Calculations on Ti4N in Cmmm with PET-OMAD-S (machine-learned potential) yield a cell volume per atom of 14.1 Å^3/atom.

Calculations on cubic Ni<sub>2</sub>CuSb in Fm-3m with r2SCAN meta-GGA yield a cell volume per atom of 13.0 Å^3/atom.

With PET-OMAD-S (machine-learned potential), we obtain for tetragonal SrYAgIn in I-4m2 a cell volume per atom of 26.9 Å^3/atom.

Calculations on rhombohedral In<sub>3</sub>Se in R-3m with r2SCAN meta-GGA yield a cell volume per atom of 26.8 Å^3/atom.

With PET-OMat-S (machine-learned potential), we obtain for tetragonal Ta<sub>6</sub>Ir<sub>5</sub>Ru<sub>3</sub>Al<sub>2</sub> in I4mm a cell volume per atom of 15.5 Å^3/atom.

With HSE06 hybrid DFT, we obtain for orthorhombic Hf<sub>3</sub>Ir<sub>3</sub>Co<sub>3</sub>Al<sub>2</sub>In in Imm2 a cell volume per atom of 15.5 Å^3/atom.

Calculations on rhombohedral KClF<sub>2</sub> in R-3m with PET-MAD-S 1.6+D3(BJ) (machine-learned potential) yield a cell volume per atom of 22.6 Å^3/atom.

With r²SCAN+D3(BJ), we obtain for hexagonal CaYPd<sub>4</sub>Al<sub>2</sub> in P-6m2 a cell volume per atom of 18.6 Å^3/atom.

With r2SCAN meta-GGA, we obtain for orthorhombic ScTaNi4Ga2 in Amm2, #38 a cell volume per atom of 13.8 Å^3/atom.

Calculations on cubic KBaHgBi in F-43m with HSE06 hybrid DFT yield a cell volume per atom of 37.6 Å^3/atom.

With PET-OMat-S (machine-learned potential), we obtain for monoclinic BaZrP<sub>2</sub> in C2/m a cell volume per atom of 25.1 Å^3/atom.

Calculations on orthorhombic Ag<sub>2</sub>Au<sub>6</sub>Sn in Imm2 with HSE06 hybrid DFT yield a cell volume per atom of 18.1 Å^3/atom.